formula; space group; case; method; remark; result
SrAuSi3; I4mm, #107; (100)-oriented surface, slab thickness = 6.6 Å; DFT (PBEsol); -; surface formation energy 0.89 J m-2
ordered Si0.5Ge0.5O2; I41md, #109; (110)-oriented surface, slab thickness = 8.6 Å; r2SCAN meta-GGA; -; "mean NN distance 1.762 Å; geometric slab thickness excluding atomic radii 8.338 Å; shortest interatomic distance 1.694 Å"
CaCoNiAs2; I-4m2, #119; (100)-oriented surface, slab thickness = 8.0 Å; DFT (PBEsol); -; "mean density of states in a window of roughly ±0.2 eV centred on EF 0.658 states/eV per atom; spin polarization near EF -2.95 %; largest local magnetic moment (spin contribution) 0.292 Bohr magnetons"
strontium cerate; P3m1, #156; (11-20)-oriented surface, slab thickness = 3.9 Å; HSE06 hybrid DFT; -; calculated VBM–CBM gap 3.77 eV
cubic diamond (carbon); -; (110)-oriented surface, 6.3 Å thick hydrogen-passivated film; r2SCAN+rVV10; -; ionisation energy 3.38 eV
ZrPtSi; F-43m, #216; (110)-oriented surface, slab thickness = 10.8 Å; DFT-LDA; doubtful: it includes the strain energy of another functional's geometry; surface formation energy 2.39 J m-2
B3AlP2As2; Cm, #8; (010)-oriented surface, slab thickness = 8.5 Å; DFT-LDA; -; ionisation energy 5.29 eV
TiTaC2; R-3m; neutral Ti vacancy, 28-atom cell; DFT (PBEsol); -; "average outward breathing displacement of the defect's nearest neighbours 0.061 Å; greatest distance moved by any host atom 0.079 Å"